Calculated properties

When the Cl_Se defect (site 7 of 7) in PtSSe7Sn3 (#1) (sublattice concentration 1/14) is calculated with LDA (remark: doubtful: it includes the strain energy of another functional's geometry), the ΔE_sub is -1.0 eV.

When pyrite-type N2Si(110) surface (7.9 Å thick layer) is calculated with BEEF-vdW, the ionisation energy is 5.8 eV.

When the As_P defect in HgK2P2Rb2 (#166) (sublattice concentration 1/8) is calculated with RS-DDH, the theoretical largest Eg near the Fermi energy is 1.996 eV and the theoretical HOMO-LUMO energy gap ΔEHL is 1.996 eV.

We ran PBEsol on HfCoGe (Pnma) and found that its average volume per atom is 15 Å³ per atom.

We ran HSE06 on the Mn_Mg defect in BGa2Mg3Ru3 (#157) (sublattice concentration 1/9) and found that its average DOS within approximately ±0.4 eV of the Fermi level is 0.306 states/eV per atom, its spin polarization near the Fermi level is 5.33 %, its net spin magnetic moment per cell is 4.51 μB and its maximum site-projected spin moment is 4.068 μB.

We ran DD-PBE0 on a neutral N vacancy in Cs2MgFeC6N6 (Fm-3m) (32-atom cell) (remark: doubtful) and found that its theoretical largest Eg near the Fermi energy is 3.730 eV.

We ran r2SCAN on S substituting for Sn in antiperovskite Sr3SnO (Pm-3m) (1 in 8) and found that its unit-cell parameter a is 5.127 angstrom, its average bond length at the dopant site (12 nearest neighbors) is 3.675 angstrom and its relative variation of the volume per atom is -1.198 %.

We ran LDA on Mo4V(100) surface (#12) (12.6 Å thick layer) (remark: doubtful: it includes the strain energy of another functional's geometry) and found that its surface formation energy is 3.3 J m-2.

When the Ag_Mn defect in tau-manganese aluminum (sublattice concentration 1/16) is calculated with r2SCAN+rVV10 (remark: doubtful), the net spin magnetic moment per cell is 40.49 μB.

We ran OFR2 on AgCo9Cu2 (#12) and found that its average DOS within approximately ±0.4 eV of the Fermi level is 1.083 states/eV per atom, its spin polarization near the Fermi level is -75.26 % and its maximum site-projected spin moment is 1.882 μB.

When the Va_N (q = 0) defect (next to 1 Hf and 5 Ti) in ordered Hf0.5Ti2.5N2 (#2) (30-atom host supercell, chemical potentials taken from the elemental phases) is calculated with r2SCAN+SOC (remark: doubtful: it includes the strain energy of another functional's geometry), the E_form is 4.3 eV.

We ran HSE06 on the Bi_Ge defect in GeO5SnSr (#15) (sublattice concentration 1/4) and found that its unit-cell parameter a is 7.052 angstrom, its unit cell dimension b is 9.406 angstrom, its c-axis lattice parameter is 7.477 angstrom, its average bond length at the dopant site (4 nearest neighbors) is 2.068 angstrom and its relative variation of the volume per atom is 4.175 %.

When the Re_Ta defect in wolframite-type scandium orthotantalate (#13) (sublattice concentration 1/4) is calculated with r2SCAN+D3(BJ)-ATM (remark: doubtful: differences from other cells or methods may come from unequal k-meshes, smearings or other settings), the maximum site-projected spin moment is 1.026 μB.

When the Sc_i (q = 0) defect in SbSc4Te3 (#65) (32-atom supercell) is calculated with r2SCAN, the average DOS within approximately ±0.4 eV of the Fermi level is 0.681 states/eV per atom.

When the N_O defect (site 1 of 2) in La2O6PbTi (#146) (sublattice concentration 1/24) is calculated with WC (remark: doubtful), the net spin magnetic moment per cell is 0.264 μB and the maximum site-projected spin moment is 0.082 μB.

We ran r2SCAN on the (001) surface of YRuO4 (P21/c) (3.6 Å film) and found that its theoretical VBM–CBM gap is 0.0 eV.

When Sb3Sc2Y (#139) is calculated with PBEsol (remark: without LO-TO splitting), the highest-frequency Γ mode without LO–TO splitting is 214 cm⁻¹.

When In6Pd2Rh (#164) is calculated with PET-MAD-S 1.6 (machine-learned potential) (remark: without LO-TO splitting), the highest-frequency Γ mode without LO–TO splitting is 169 cm⁻¹.

When Ca2HfIr4Zr3 (#21) is calculated with BEEF-vdW, the theoretical VBM–CBM gap is 0.0 eV.

We ran LDA on the Au_Zn defect (site 2 of 5) in Ca2NiZn7 (#21) (sublattice concentration 1/21) (remark: doubtful: it includes the strain energy of another functional's geometry) and found that its ΔE_sub is -0.5 eV.

We ran r2SCAN on the Al_Si (q = 0) defect in Al3C4Si2Ti3 (#164) (48-atom supercell) and found that its average outward displacement of the defect's nearest neighbors is 0.014 angstrom.

We ran PBEsol on the (11-20) surface of ScVB4 (P6/mmm) (4.5 Å film) and found that its work function Φ is 4.6 eV.

We ran r2SCAN+SOC on the Va_N (q = 0) defect (site 3 of 5) in AlGa5N5P (#8) (36-atom host supercell, chemical potentials taken from the elemental phases) (remark: doubtful: it includes the strain energy of another functional's geometry) and found that its E_form is 2.7 eV.

We ran HSE06 on the Va_S (q = 0) defect (site 1 of 4) in wurtz-kesterite CoLi2S4Sn (32-atom supercell) and found that its average outward displacement of the defect's nearest neighbors is 0.020 angstrom and its maximum change in position of a host atom is 0.509 angstrom.

We ran r2SCAN on S substituting for O (site 1 of 2) in Ca5VO6 (C2/m) (1 in 24) (remark: not the ground state) and found that its theoretical largest Eg near the Fermi energy is 1.306 eV and its theoretical HOMO-LUMO energy gap ΔEHL is 1.306 eV.

When AsHf(001) surface (#63) (4.4 Å thick layer) is calculated with r2SCAN, the mean nearest-neighbour distance is 2.755 angstrom, the height difference between the highest and lowest nuclei in the film is 2.527 angstrom and the shortest nearest-neighbor distance is 2.755 angstrom.

We ran r2SCAN0 on Cr-site vanadium in CrOF3 (chromium oxytrifluoride) (#76) (sublattice concentration 1/8) (remark: doubtful: the cell isn't fully relaxed) and found that its theoretical largest Eg near the Fermi energy is 5.215 eV, its theoretical HOMO-LUMO energy gap ΔEHL is 5.215 eV, its net spin magnetic moment per cell is 7 μB and its maximum site-projected spin moment is 1.171 μB.

When the N_i (q = 0) defect in 1T-platinum(IV) selenide (#164) (27-atom supercell) is calculated with rVV10, the average DOS within approximately ±0.4 eV of the Fermi level is 0.263 states/eV per atom.

When the Br_Se defect in stannite copper cadmium germanium selenide (sublattice concentration 1/16) is calculated with r2SCAN, the theoretical largest Eg near the Fermi energy is 0.278 eV and the theoretical HOMO-LUMO energy gap ΔEHL is 0.000 eV. When undoped Cu2CdGeSe4 (α, stannite type, I-42m) is measured, the band gap is 1.29 eV.

We ran TPSS on Ni2AsPO8 (Imm2) (remark: doubtful: it includes the strain energy of another functional's geometry) and found that its ΔH_mix relative to NiAsO4 (I41md) and NiPO4 (I41md) is 4.477 meV atom⁻¹.

We ran PBEsol on the Gd_Hf defect in δ-hafnium(III) nitride (sublattice concentration 1/16) and found that its average DOS within approximately ±0.4 eV of the Fermi level is 0.296 states/eV per atom, its spin polarization near the Fermi level is -2.69 %, its net spin magnetic moment per cell is 6.683 μB and its maximum site-projected spin moment is 6.671 μB.

When the (100) surface of Au3InSb2 (I4/mmm) (4.0 Å film) is calculated with PBEsol, the surface formation energy is 0.6 J m-2.